Computed values

interstitial H close to the interfaces between SiO2 and both polar basal faces of 4H-SiC (model 3), 1.2 Å into the amorphous SiO2 from interface 1, the Si face, (0001), of 4H-SiC against SiO2, bonded to 1 C at charge +1, bonded to 1 Si at charge -1 by TASK (remark: one site in one model; the same calculation in HSE06 missed its lab check) → effective correlation energy U for defect charge q = 0 0.61 eV